Simulation summary

An I_Te center in Fr2ZnTe2 (C2/c) (1-in-12 replacement) was studied in PET-MAD-S 1.6 (machine-learned potential), where its energy of substitution equals -0.06 eV.
Within r²SCAN+rVV10, Hf substituting for Sc (5-fold site) in Sc2Zn2O5 (R3m) (1 in 8) (remark: doubtful: it includes the strain energy of another functional's geometry) is found to have an energy of substitution of 1.66 eV.